{"compound": "ZnSb2O4", "space_group": "P42/mbc", "system": "temperature: 900, carriers: holes, doping: 19", "method": "DFT-r2SCAN", "ratio of the best axis's peak power factor with holes at 900 K by AMSET to the worst axis's at that doping": 2.5, "peak figure of merit with holes at 900 K for an assumed lattice": 0.30, "holes' deformation potential [eV]": 0.9, "electronic permittivity, as AMSET was given it": 4.5, "static permittivity, as AMSET was given it": 10.9, "polar phonon's effective energy [meV]": 45}